## Cu3In2AlO6 [C2/m], +4.5% [001] uniaxial strain
DFT-PBE results
unit cell dimension a: 14.56 Å
length of lattice vector b: 3.156 Å
lattice parameter c: 7.122 Å
crystal density: 5.809 g/cm³
mean nearest-neighbour (NN) spacing: 1.937 Å
minimum first-shell distance around In: 2.182 Å

## Mo3Ru3P2 [Pm], at 2 GPa
DFT-PBEsol results
unit cell dimension a: 5.040 Å
length of lattice vector b: 2.954 Å
lattice parameter c: 7.484 Å
crystal density: 9.734 g/cm³
mean nearest-neighbour (NN) spacing: 2.420 Å
minimum first-shell distance around Ru: 2.300 Å

## TiFeSn3 [Cmce]
DFT-PBE results
unit cell dimension a: 6.026 Å
length of lattice vector b: 19.62 Å
lattice parameter c: 6.843 Å

## Sn7ZnO8 [Cm], -2% [100] uniaxial strain
rev-vdW-DF2 results
unit cell dimension a: 5.118 Å
length of lattice vector b: 4.529 Å
lattice parameter c: 23.44 Å
crystal density: 6.293 g/cm³
mean nearest-neighbour (NN) spacing: 2.138 Å
minimum first-shell distance around Sn: 2.139 Å

## Hf2TiNbN4 [Pmmm]
DFT-PBEsol results
unit cell dimension a: 3.104 Å
length of lattice vector b: 4.402 Å
lattice parameter c: 6.245 Å
crystal density: 10.78 g/cm³
mean nearest-neighbour (NN) spacing: 2.182 Å

## HfSnSe2Te2, sheet
DFT-PBEsol results
unit cell dimension a: 3.809 Å
length of lattice vector b: 6.910 Å
mean nearest-neighbour (NN) spacing: 2.726 Å
thickness t measured between outermost atomic centres: 3.401 Å
minimum first-shell distance around Te: 2.905 Å
longest Te bond length in the first coordination shell: 2.949 Å

## SrScCu10 [P6/mmm], at 4 GPa
DFT-PBE results
unit cell dimension a: 5.003 Å
lattice parameter c: 8.104 Å
crystal density: 7.260 g/cm³
mean nearest-neighbour (NN) spacing: 2.540 Å
minimum first-shell distance around Cu: 2.458 Å
longest Cu bond length in the first coordination shell: 2.518 Å

## Cd6S3Se2Te [Cm], +1.6% uniaxial strain along [010]
DFT-PBEsol results
unit cell dimension a: 21.98 Å
length of lattice vector b: 4.334 Å
lattice parameter c: 6.923 Å
crystal density: 5.319 g/cm³
mean nearest-neighbour (NN) spacing: 2.578 Å
minimum first-shell distance around Te: 2.759 Å